Simulation summary

monoclinic CoFeO4 (space group P2/m, monoclinic); PBE+D3(BJ); magnetic moment 0.50 Bohr magnetons per atom